formula, space group, system, method, remark, result
AlTlMg₂Cl₈, No. 65, at 2 GPa, HSE06@PBE, -, calculated band gap 2.79 eV
CO₂, No. 180, -, PBEsol, -, calculated min. direct gap 6.288 eV
GeSn₂N₄, No. 11, -, PET-MAD-S 1.6 (machine-learned potential), without LO-TO splitting, highest Γ-point phonon frequency 844 1/cm
SnCuBaO₄, No. 107, at 10 GPa, PBEsol, -, volume 12.7 Å3/atom